First-principles data

r2SCAN+rVV10 gives orthorhombic cesium palladium selenide Cs2Pd3Se4 (Fmmm) an electrons per atom (filled shells, Cs 5p) of 6.0, a band centre from the valence band top (filled shells, Cs 5p) of -8.62 eV, an electrons per atom (filled shells, Pd 4d) of 9.0, a band centre from the valence band top (filled shells, Pd 4d) of -2.45 eV, an electrons per atom (filled shells, Se 4p) of 4.6 and a band centre from the valence band top (filled shells, Se 4p) of -2.74 eV.
HSE06 predicts that tetragonal magnesium manganese vanadium fluoride MgMnVF6 (P4_2nm) has a sizes of the largest moments within atomic spheres (Mn) of 4.26 μB and a sizes of the largest moments within atomic spheres (V) of 2.28 μB.
r2SCAN gives BaYbAgS3 (C2/m) a nearest neighbours (Ag–S) of 2.57 Å, a nearest neighbours (Yb–S) of 2.75 Å and a nearest neighbours (Ba–S) of 3.08 Å.
r2SCAN+rVV10 predicts that monoclinic C13H13NO2 (P2_1) has an electrons per atom (filled shells, C 2p) of 2.8, a band centre from the valence band top (filled shells, C 2p) of -5.51 eV, an electrons per atom (filled shells, H 1s) of 0.6, a band centre from the valence band top (filled shells, H 1s) of -6.48 eV, an electrons per atom (filled shells, O 2p) of 4.3 and a band centre from the valence band top (filled shells, O 2p) of -5.32 eV.
r2SCAN gives tetragonal lanthanum yttrium gallium carbide La2YGaC (P4/mmm) a calculated band gap of 0.00 eV.
r2SCAN gives Na3Tm2BiS6 (C2/m) a volume of 22.6 Å³/atom.
r2SCAN predicts that hexagonal titanium chromium antimonide Ti6CrSb2 (P-62m) has a formation energy of -0.32 eV/atom.
r2SCAN gives monoclinic Sc-Ag-Zn compound Sc3Ag2Zn4 (C2/m) an elastic constant (C11) of 141 GPa, an elastic constant (C12) of 61.0 GPa, an elastic constant (C13) of 63.0 GPa, an elastic constant (C22) of 178 GPa, an elastic constant (C23) of 58.9 GPa and an elastic constant (C33) of 123 GPa.
r2SCAN+U predicts that triclinic Co2Fe3Sb(PO4)6 (P1) has a hole mass (at 14° from c) of 6.7 m_e, a hole mass (at 21° from b) of 11 m_e and a hole mass (at 12° from the normal to the bc plane) of 23 m_e.
r2SCAN + SOC gives C18H14ClNO4 (P-1) a r2SCAN gap with the coupling of 3.30 eV.
r2SCAN gives tetragonal strontium palladium tin germanide Sr2Pd4Sn3Ge (P-4m2) a plasma frequency of 4.87 eV, a rms Fermi velocity of 6.64 ×10⁵ m/s, a resistivity times mean free path of 14.1 ×10⁻¹⁶ Ω m², a lowest plasma frequency of 3.11 eV, a highest plasma frequency of 5.54 eV and a resistivity times mean free path along best axis of 10.8 ×10⁻¹⁶ Ω m².
r2SCAN predicts that cubic ordered Hf0.5Ti0.5Mo2 (F-43m) has a unscreened plasma energy of free electrons of 5.03 eV, a lowest plasmon of 10.79 eV, a sunlight absorbed by an opaque piece of 36 %, a daylight through a 10 nm film of 11 % and a mean interband ε2 from 800 to 2500 nm of 39.
r2SCAN+rVV10 predicts that tetragonal strontium manganese gallium phosphide SrMnGaP (P4/nmm) has a formation energy of -0.73 eV/atom.
r2SCAN+rVV10 predicts that orthorhombic Rh-Bi compound RhBi2 (Pnnm) has a nearest neighbours (Rh–Bi) of 2.72 Å.
r2SCAN+rVV10 gives monoclinic strontium calcium nitride SrCaN (C2/m) an interband ε2 (0.5 eV) of 0.26, an interband ε2 (0.75 eV) of 0.14, an interband ε2 (1 eV) of 0.21, an interband ε2 (1.25 eV) of 0.16, an interband ε2 (1.5 eV) of 0.28 and an interband ε2 (2 eV) of 3.5.
r2SCAN+rVV10 predicts that hexagonal rubidium bismuth antimonide Rb6BiSb (P-6m2) has a distance to the next valence band of 0.01 eV.